Simulation summary

RhPt4 (No. 166) by hybrid DFT (HSE06) => calculated band gap 0.0 eV
LiCoSO4F (P-1), neutral Li vacancy, 32-atom cell by DFT-PBEsol => net spin moment of the cell 13 μB, largest spin moment on one atom 2.698 μB
Ni9Ag2AuC3 (P-3m1) by DFT (r2SCAN) (remark: doubtful) => energy of mixing from Ni3AuC and Ni3AgC in the Pm-3m structure -0.765 meV/atom
SrAg2SeTe (No. 156), neutral selenium-on-silver antisite (Se_Ag) (next to 3 Ag, 3 Se and 1 Te), 30-atom simulation cell by MGGAC => calculated widest gap near the Fermi level 1.565 eV, calculated gap between filled and empty levels 0.000 eV
WTlOBr4 (No. 12), neutral oxygen monovacancy (V_O), 28-atom simulation cell by rVV10 => density of states within about 0.4 eV of the Fermi level 0.635 states/eV per atom
Nb2Co3Ag (010) surface (No. 40), film 4.1 angstroms in thickness by DFT-PBEsol => work function 4.2 eV
LaIrAl2 (11-20) surface (No. 160), film 4.4 angstroms in thickness by DFT (r2SCAN) => surface energy 1.3 J/m²
HfW3Pd4Si4 (No. 6) by DFT-PBEsol (remark: doubtful: the cell and its end members may not have kept one structure) => energy of mixing from WPdSi and HfPdSi in the Pnma structure -8.191 meV/atom
TiPtAuCu (100) surface (No. 119), film 11.7 angstroms in thickness by DFT-PBEsol (remark: doubtful) => density of states within about 0.2 eV of the Fermi level 0.771 states/eV per atom
L12 TaRh3 (Pm-3m) by PET-OMAD-S (machine-learned potential) => formation energy -0.6 eV per atom
Mg4YPt5 (No. 123) by rVV10 => density of states within about 0.4 eV of the Fermi level 0.316 states/eV per atom
stannite Cu2CdSnSe4 (No. 121), scandium incorporated on the copper sublattice (Sc_Cu), site fraction 1/10 by r2SCAN+D3(BJ)-ATM (remark: doubtful: it includes the strain energy of another functional's geometry) => substitution energy -1.6 eV
Mg2MnNi3 (10-10) surface (No. 194), film 4.2 angstroms in thickness by PBEsol+DMFT => largest lasting moment of a d shell in the paramagnet 3.338 μB, largest instantaneous moment of a d shell 3.502 μB
anti-CdCl2-type Cs2O (11-20) surface (No. 166), film 10.3 angstroms in thickness by DFT (r2SCAN) => surface energy 0.2 J/m²
YPd2Ga (100) surface (No. 62), film 10.9 angstroms in thickness by optPBE-vdW => density of states within about 0.2 eV of the Fermi level 0.625 states/eV per atom
VFe6Ir (No. 123), neutral iron-on-vanadium antisite (Fe_V), 32-atom supercell, referenced to the pure elements by DFT-PBEsol (remark: doubtful) => formation energy 0.4 eV